Simulation summary

Task: estimate the DFT-r2SCAN result for the (10-12)[1-210] symmetric tilt grain boundary in hcp Ru.
Answer: shortest ruthenium-ruthenium distance 2.53 angstrom